With r²SCAN, we obtain for Ag2Y2Ba2SeS5 (Cm) (lattice fixed to that of Ba2La2Ag2SeS5) (remark: without LO-TO splitting) a top optical phonon of 254 cm⁻¹.